Simulation summary

Crystal  Space group  Functional  Bulk modulus [GPa]
SrZrTe3  Pnma  r2SCAN+rVV10  39
SnGa₄Sb₂Te  #82  r2SCAN+rVV10  51